We ran PBE+D3(BJ) on S3SeW2 (P-6m2) (P-6m2 site ordering, fraction of unlike pairs = 20%) and found that its calculated density is 8.349 g/cm3, its mean distance to the closest neighbouring atom is 2.430 Å, its lattice constant a is 3.184 Å and its lattice parameter c is 24.59 Å.